{"compound": "Si(111) with an on-top H monolayer (one per top Si) plus an additional 2.6 HF per nm²", "system": "recoil ejection of Si2HF3 from the surface, single trajectory, recoil energy 15.97 eV, whole Si₂HF₃ group kicked along the outward surface normal, 2 Si–Si bonds to the surface, group's Si atom 2.96 Å below the topmost atom, 1.15 nm² cell, 0 K", "method": "r2SCAN molecular dynamics", "spin magnetic moment within the atom-centered spheres of the Si₂HF₃ at 10.3 fs into the trajectory [Bohr magnetons]": 0.00, "spin magnetic moment within the atom-centered spheres of the Si₂HF₃ at 20.8 fs into the trajectory [Bohr magnetons]": 0.00, "spin magnetic moment within the atom-centered spheres of the Si₂HF₃ at 31.3 fs into the trajectory [Bohr magnetons]": 0.00, "spin magnetic moment within the atom-centered spheres of the Si₂HF₃ at 41.8 fs into the trajectory [Bohr magnetons]": 0.00, "spin magnetic moment within the atom-centered spheres of the Si₂HF₃ at 55.3 fs into the trajectory [Bohr magnetons]": 0.40, "spin magnetic moment within the atom-centered spheres of the Si₂HF₃ at 67.3 fs into the trajectory [Bohr magnetons]": 0.43}